DFT results

[transition-state theory on RPBE with r2SCAN+rVV10's prefactor] single Ir adatom at an W-substituted B-type step of Ir(111), with every second edge atom replaced by W (remark: the same calculation in r2SCAN+rVV10 missed its lab check on barriers; the added element's arrangement is assumed): ledge-diffusion hop rate per path along the step bottom at 25 °C = 1.3e-07 s⁻¹, ledge-diffusion hop rate per path along the step bottom at 100 °C = 0.00095 s⁻¹, ledge-diffusion hop rate per path along the step bottom at 250 °C = 24 s⁻¹, ledge-diffusion hop rate per path along the step bottom at 400 °C = 6500 s⁻¹
[PBE0-D3(BJ)//ωB97X-D3(BJ)] gas-phase dissociative ionization e⁻ + HfCl2(NEt2) → HfCl2 + NEt2⁺ (rearranged) + 2 e⁻ (remark: not checked against measurements): thermochemical threshold at 0 K = 9.25 eV
[LAK on r2SCAN geometries] InGaZnO₄ in the amorphous state, O atom (neighbours Zn at 1.97 Å (which has 4 O), Zn at 1.98 Å (5 O), Zn at 1.98 Å (4 O), Zn at 2.02 Å (4 O); 3.22 Å from the defect) at an O vacancy holding one H (charge 0; as H on metal; the missing O was bonded to 2 Ga and 1 Zn; nearest metals Ga at 1.9 Å, Zn at 2.5 Å, Ga at 2.9 Å, Ga at 3.0 Å and In at 3.6 Å) (remark: a learned potential made the glass; this form is never the stable one in HSE06): s-channel spin population in the atom's projector augmented-wave sphere = 0.006 electrons, n_p↑ − n_p↓ within the atomic PAW sphere = 0.057 electrons
[HSE06+D3(BJ)//r2SCAN+rVV10] single Ir adatom on 4H-SiC(0001), with one H on each top Si atom (remark: the same calculation in r2SCAN+rVV10 missed its lab check on metal adatoms; the adatom is metastable, as it's lower once it enters or rearranges the surface; it has partly or wholly broken a bond of the surface): adatom binding energy relative to the free atom (negative = bound) = -4.144 eV
[HSE06 on r2SCAN geometries] amorphous mixed oxide of indium, gallium and zinc in the atomic proportions 2:1:3, Zn atom (bonded to 4 O; 2.93 Å from the defect) at interstitial H (charge +1; as a hydroxyl; nearest metals Zn at 2.3 Å, Zn at 2.3 Å, Zn at 2.7 Å, Zn at 2.7 Å and Ga at 2.8 Å) (remark: such values missed their lab check; a learned potential made the glass): ⁶⁷Zn NQCC (C_Q) = -24.2 MHz
[harmonic transition-state theory on r2SCAN+rVV10//rev-vdW-DF2] the reaction SiBr3I* → SiBr2I* + Br* on Si-terminated C49-TiSi2(021) (axes a < c < b) (remark: the same calculation in rev-vdW-DF2 missed its lab check on barriers; the surface itself rearranges; a bond is so stretched that an adsorbate may be little more than its pieces): log10 of the reverse rate coefficient in s⁻¹ per surface site at 300 °C, for unit coverages of the reacting species = -4.1
[PBEsol ΔSCF on r2SCAN+rVV10 geometries] amorphous SiO₂ with a surface fluorine density of 4.1 nm⁻², surface F atom (bonded to Si, and to Al of the adsorbate; 0.5 Å below the adsorbate-free surface's top heavy atom) beside reacted AlMe3 (split into C2H6Al (on F and O) and CH3 (on Si)), adsorbed at an areal density of 0.69/nm² (remark: its lab check passed, but had no case like this; one small patch, and a learned potential made the glass; the surface is metastable, as it has a lower form; other products may be lower): F 1s BE (vs. E_vac of the adsorbate-free surface, one-point calibration to experiment) = 694.55 eV
[ωB97M-V/SMD//B3LYP-D4] the aqueous cleavage of the Ga-Sb bond of Ga(OH)2(H2O)-SbH2 (a cluster model of GaSb) by OH⁻, 3 further explicit waters, etchant at 1 mol/L, hydrolysis (remark: this method missed its lab check; the change with temperature is unreliable; the metal has fewer neighbors than in many solids, so may react far more easily than its film; the metal may hold too few waters; ωB97M-V's barriers on metals are below measured ones): effective activation Gibbs energy at 80 °C (maximum rise above the lowest preceding minimum, reactants included) = 76.1 kJ/mol, log10 of the Eyring rate constant per bond (s⁻¹) at 80 °C and 1 M etchant = 1.6
[RPBE on rescaled r2SCAN geometries] Ta (#229), free-standing [111] nanowire (d = 0.49 nm), 3-atom repeat unit, axial transport at 300 K (remark: not checked against measurements; functionals differ widely on its moments): ballistic conductance G_b = 3.47 G₀, ballistic conductance per unit cross-sectional area = 1.39 ×10¹⁵ S/m², area-normalized ballistic conductance relative to bulk = 0.823, conductivity normalised by its bulk value at the same constant τ = 0.791, G↑/(G↑ + G↓) in the ballistic limit (↑ = majority spin) = 56 %
[optB88-vdW//rev-vdW-DF2] reaction Ru(C2H5)Cp(CO)2* → Ru(cyclo[CCHCHCHCH])(C2H5)(CO)2* + H* on Ru(0001) (remark: the same calculation in rev-vdW-DF2 missed its lab check): intrinsic activation energy of the surface step, from the adsorbed reactant = 0.30 eV, apparent activation energy relative to the gas-phase reactant = -2.34 eV
[ωB97X-D3(BJ)] transition state of the gas-phase protolysis Rh(acac)(cod) + HI → Rh(cod)I + Hacac, singlet path; Hacac: acetylacetone (enol), acac: acetylacetonate, cod: 1,5-cyclooctadiene: absolute frequency of the imaginary mode = 30 cm⁻¹, net charge of the first reactant fragment from Hirshfeld population analysis = 0.35 e
[harmonic transition-state theory on rev-vdW-DF2] dissociation step *RhCl(CO) → *RhCl + *CO on the (211) facet of Rh (remark: this method missed its lab check on barriers): log10 of the forward rate constant in s⁻¹ at 200 °C = 10.1, log10 of the forward rate constant in s⁻¹ at 300 °C = 10.6, log10 of the forward rate constant in s⁻¹ at 400 °C = 11.0, log10 of the reverse rate coefficient in s⁻¹ per surface site at 300 °C, for unit coverages of the reacting species = 9.1